GGA-PBEsol gives BiSn5Cu3Au3 (P3m1, trigonal) a volume per atom of 21 Å³ per atom.